With r2SCAN+rVV10, we obtain for a polar o-phase (Pca21) ZrO2 (011) film with 12 layers of metal ions and vacuum on both sides (polar axis c, 1×2 cell, with 1 × (O²⁻ added on the positive face and O²⁻ taken off on the negative face) per 76 Å² cell) (remark: not checked against measurements) a Δd_7,8/d_bulk (cation layers counted from the positive-polarization face) of -0.5 %, a Δd_8,9/d_bulk (cation layers counted from the positive-polarization face) of 0.8 %, a Δd_9,10/d_bulk (cation layers counted from the positive-polarization face) of -1.3 %, a Δd_10,11/d_bulk (cation layers counted from the positive-polarization face) of 5.0 % and a Δd_11,12/d_bulk (cation layers counted from the positive-polarization face) of -9.7 %.
Calculations on an isolated slab with 8 metal-atom layers built from bulk non-polar Pbcn Hf0.5Zr0.5O2 in the (101) orientation (indexed on a 4.9 × 5.7 × 5.2 Å cell, Hf and Zr in alternate planes, bare) with r2SCAN+rVV10 (remark: this method missed its lab check; it may have no barrier to the lower form; only metastable) yield a relative change in interlayer spacing from the bulk value for cation layers 7 and 8 (layer 1 at the face with the higher vacuum level) of -33.3 %.
Calculations on a free-standing (011) film of 8 cation layers cut from polar orthorhombic (Pca21) HfO2 (polar axis c, at -3% biaxial strain, bare) with r2SCAN+rVV10 (remark: this method missed its lab check; it may have no barrier to the lower form; only metastable) yield a Δd_7,8/d_bulk (cation layers counted from the positive-polarization face) of -13.5 %.